| formula | symmetry | case | functional | remark | result |
|---|---|---|---|---|---|
| BiLa₂SbTe₂ | P-4m2, tetragonal | neutral Bi on the Te site (Bi_Te), 24-atom cell | DFT-HSE06 | doubtful | total spin magnetic moment of the cell 0.497 Bohr magnetons; maximum local spin moment 0.199 Bohr magnetons |
| Fe7Ni | I4/mmm | neutral Fe vacancy (site 1 of 3), 32-atom cell, Fe-rich | DFT-PBEsol | - | ΔE_f 1.74 eV |